compound & space group & theory & electronic density of states near the Fermi level (within about 0.4 eV) [states/eV per atom] \\
\hline
LuPd2Si & Pnma & HSE06 & 0.281 \\